Compound; System; Theory; Remark; Energy of adsorption (negative = exothermic) [eV]
RuCl2(CO)3 on the (0001) surface of ruthenium precovered with 7.9 NH species per nm²; surface cell area 1.02 nm²; RPBE//rev-vdW-DF2; "the same calculation in rev-vdW-DF2 missed its lab check on clean surfaces; the layer rearranges into a higher form than its reference, and a lower one may exist"; -0.45
Rh(EtCp)(chd) adsorbed on Rh(211) precovered with 11.2 H per nm²; 1.78 nm² cell, chd: 1,3-cyclohexadiene; rev-vdW-DF2; this method missed its lab check on clean surfaces; -2.86